First-principles data

[HSE] SnMgPb₃Te₅ in R3m, No. 160: calculated minimum direct band gap = 0.876 eV
[r²SCAN] Hg₃CdMgTe₅ in R3m, No. 160: calculated minimum direct band gap = 0.172 eV
[DD-RSH-CAM] HHgOF in Pnma, No. 62: calculated minimum direct band gap = 3.698 eV
[HSE] rutile TiO2 in P42/mnm, at 2.5 GPa: calculated minimum direct band gap = 3.453 eV; vs measured: TiO2 (rutile, P42/mnm) at ambient pressure: smallest direct gap 3.2 eV